With r2SCAN, we obtain for technetium nickel phosphide (Tc3NiP4) (space group #6) a field gradient Vzz (Ni) of -1.81 ×10²¹ V/m², a field gradient's asymmetry (Ni) of 0.60, a quadrupole coupling size (Ni) of 7.08 MHz and a highest NQR line (Ni) of 3.75 MHz. With r2SCAN, we obtain for Ca3Pd2Ag3 (space group P-62m) a mean Bader charge (Ca) of 1.38 e, a mean Bader charge (Pd) of -1.16 e and a mean Bader charge (Ag) of -0.60 e.